First-principles data

crystal  symmetry  system  theory  surface energy [J/m2]
Cr3Si  Pm-3n  (100) surface  r²SCAN  2.37
Sb(N3)3  R-3  (10-11) surface  r2SCAN+rVV10  0.18